Simulation summary

When SiH4(ads) on N(CH3)2-precovered Mo(110) with a N(CH3)2 areal density of 2.7 × 10^14 cm⁻² (lateral cell area: 1.12 nm²) is calculated with rev-vdW-DF2 (remark: an adsorbed state may be short-lived; it may split as it lands), the work function change on adsorption is 0.00 eV.

When Al(N(CH3)2)(Me-amd) adsorbed on Al-terminated NiAl(100) (Me-amd: N,N'-dimethylacetamidinate) is calculated with rev-vdW-DF2, the work function change on adsorption (one adsorbate per 1.49 nm²) is -0.89 eV and the highest harmonic wavenumber of the adsorbate is 3052 cm-1.